First-principles data

r2SCAN gives SiBC2 in F-43m, #216 a shear modulus G of 45 GPa and a Young modulus of 121 GPa.